Calculated properties

DFT-r2SCAN run on wurtzite GaN in No. 186, Be-As pair (Be_Ga–As_N), charge +1 (remark: such values missed their lab check) finished: N 1s initial-state CLS (binding-energy scale, perfect-crystal reference) of one atom at a distance of 4.4 Å from the defect centre = 0.67 eV, N 1s initial-state CLS (binding-energy scale, perfect-crystal reference) of one atom at a distance of 5.2 Å from the defect centre = 0.62 eV
DFT-r2SCAN run on wurtzite AlN in P63mc, Mg on Al's site next to Sc on Al's site, charge -1 (remark: such values missed their lab check) finished: N 1s initial-state CLS (binding-energy scale, perfect-crystal reference) of one atom at a distance of 1.3 Å from the defect centre = -1.24 eV, N 1s initial-state CLS (binding-energy scale, perfect-crystal reference) of one atom at a distance of 2.0 Å from the defect centre = -0.86 eV, N 1s binding-energy shift from the defect-free crystal in the initial-state approximation (average of 2 atoms 2.6 Å from the defect center) = -0.74 eV, N 1s binding-energy shift from the defect-free crystal in the initial-state approximation (average of 2 atoms 3.1 Å from the defect center) = -1.18 eV, N 1s initial-state CLS (binding-energy scale, perfect-crystal reference) of one atom at a distance of 3.4 Å from the defect centre = -0.55 eV, N 1s initial-state CLS (binding-energy scale, perfect-crystal reference) of one atom at a distance of 4.3 Å from the defect centre = -0.30 eV